At the PET-OMat-S (machine-learned potential) level, orthorhombic PtSi in Pnma (+1.2% [100]/[001] shear strain) shows a strain-induced change in total energy of 0.653 meV atom⁻¹ and a tangential stress of 1.145 GPa. According to PBE, In4AlGa3P6As2 in Pm (-1.6% biaxial strain in the (001) plane) has a strain-induced change in total energy of 5.607 meV atom⁻¹ and a mean in-plane stress (negative in compression) of -2.313 GPa. According to vdW-DF2, ordered GaP₀.₆As₀.₄ in R3m (biaxial ε∥ = -2.25%, (0001) plane) has a strain-induced change in total energy of 10.89 meV atom⁻¹ and a mean in-plane stress (negative in compression) of -3.381 GPa. According to PET-OMat-S (machine-learned potential), ordered Hg₀.₅Zn₀.₅S in R3m (biaxial ε∥ = +1%, (0001) plane) has a strain-induced change in total energy of 1.524 meV atom⁻¹ and a mean in-plane stress (negative in compression) of 1.028 GPa. According to PBEsol, Ge₃N₄ in I4̄3d (+2.4% [110] uniaxial strain, lateral dimensions fixed) has a strain-induced change in total energy of 7.057 meV atom⁻¹ and a uniaxial tensile stress (negative in compression) of 8.327 GPa. According to SevenNet-0 (machine-learned potential), the indium aluminum oxide InAlO₃ in R3c (-1% uniaxial deformation along [11̄00]) has a strain-induced change in total energy of 0.816 meV atom⁻¹ and a uniaxial tensile stress (negative in compression) of -2.497 GPa. According to PET-MAD-S 1.6 (machine-learned potential), a two-dimensional crystal of BiSbTe₃ (ε_biax = +2% in plane) has a strain-induced change in total energy of 4.911 meV atom⁻¹ and an avg. in-plane σ2D (tension > 0) of 1.176 N/m. At the LDA level, In₂SSe₂ in P3̄m1 (biaxially strained by +2% in the (0001) plane, cell otherwise fixed) shows a strain-induced change in total energy of 7.943 meV atom⁻¹ and a mean in-plane stress (negative in compression) of 2.592 GPa. At the LDA level, a two-dimensional crystal of tin oxide SnO (ε_biax = -1% in plane) shows a strain-induced change in total energy of 1.133 meV atom⁻¹ and an avg. in-plane σ2D (tension > 0) of -0.553 N/m. At the PET-OMAD-S (machine-learned potential) level, CaAl2HfO6 in Imm2 (+2.4% uniaxial strain along [100]) shows a strain-induced change in total energy of 4.813 meV atom⁻¹ and a uniaxial tensile stress (negative in compression) of 6.406 GPa. At the PBEsol level, ordered Cd₀.₅Zn₀.₅Se₀.₇₅Te₀.₂₅ in Cm (biaxial ε∥ = -4.5%, (001) plane) shows a strain-induced change in total energy of 25.73 meV atom⁻¹ and a mean in-plane stress (negative in compression) of -3.517 GPa. At the PET-OMat-S (machine-learned potential) level, CdMgZn2Se4 in P-42m (+0.8% biaxial strain in the (110) plane) shows a strain-induced change in total energy of 0.983 meV atom⁻¹ and a mean in-plane stress (negative in compression) of 0.744 GPa.